DFT results

| crystal | space group | case | theory | remark | surface energy [J/m²] | lab value |
|---|---|---|---|---|---|---|
| (1 1 2) YTcRu surface | No. 63 | - | r²SCAN | - | 2.07 | - |
| Sc2BC2 | I4/mmm | (110) surface | r²SCAN | - | 1.30 | - |
| (0001) Ti$_2$SiC MAX phase surface | - | - | r²SCAN | - | 2.86 | - |
| (0 0 1) SrYBi$_3$Nb$_2$O$_{11}$Te surface | No. 4 | - | r²SCAN | - | 0.49 | - |
| (1 0 0) ZnSi$_2$PN$_5$ surface | No. 8 | - | r²SCAN | may be polar | 2.28 | - |
| (1 0 0) Ti$_8$NbGa$_2$SbH$_3$ surface | No. 123 | - | GGA-PBEsol | - | 1.83 | - |
| hexagonal WC | P-6m2 | (10-10) surface | GGA-PBEsol | - | 4.01 | WC (P-6m2): mean surface energy 2.8 J/m² |
| (1 1 1) Mg$_2$Au surface | No. 129 | - | r²SCAN | - | 0.72 | - |